DFT results

Task: estimate the RPBE//r²SCAN+rVV10 result for the reaction Ga-O-H* + ZnEt2 → Ga-O-ZnEt* + C2H6 (next cycle's ligand exchange; following O-H* + GaMe3 → O-GaMe2* + CH4 and then O-GaMe2* + H2O → O-GaMe(OH)* + CH4 and then O-GaMe(OH)* + H2O → O-Ga(OH)2* + CH4; the grafted Ga is bonded to one O and one OH of the surface) on α-cristobalite SiO₂(101) at a hydroxyl coverage of 4.9 nm⁻² (one OH per silanol Si) (1.63 nm² cell) (remark: r2SCAN+rVV10 missed its lab check on barriers; the starting surface has a lower form).
Answer: activation energy Ea measured from the adsorbed state 1.10 eV, E(TS) − E(separated reactants) 1.25 eV, backward activation energy from the adsorbed product complex 1.87 eV and overall energy barrier including desorption (largest rise from any state to a subsequent one) 1.25 eV